{"compound": "(010) BiCuSnTe3 surface", "space_group": "P2_1/m", "system": "film thickness 4.2 Å", "method": "sX-LDA", "calculated smallest valence-to-conduction band gap at the same k-point [eV]": 1.226}
{"compound": "AsIn4N2Sb", "space_group": "Pmm2", "system": "neutral Sb monovacancy, 32-site supercell", "method": "HSE06", "near-Fermi-level density of states (DOS, window half-width ≈ 0.4 eV) [states/eV per atom]": 0.169}
{"compound": "(100) ordered MgSe0.8Te0.2 surface", "space_group": "I-4m2", "system": "film thickness 6.4 Å", "method": "r2SCAN", "surface energy σ [J/m^2]": 0.5}
{"compound": "Mg2CuInS4", "space_group": "I-42m", "method": "HSE06", "formation energy per atom [eV/atom]": -1.1}
{"compound": "(110) AlMnSi surface", "space_group": "I4mm", "system": "film thickness 6.4 Å", "method": "vdW-DF-C09", "maximum spin magnetic moment on a single atom [Bohr magnetons]": 1.973}
{"compound": "CuHfKS3", "space_group": "Cmcm", "method": "r2SCAN", "average volume per atom [Å³/atom]": 21}
{"compound": "MnTa", "system": "(110)-oriented film, ca. 13 Å thick", "method": "WC", "vacuum work function [eV]": 4.7}
{"compound": "CoNi2Sr", "space_group": "R-3m", "method": "PBEsol", "magnetic moment per atom [μ_B/atom]": 0.5}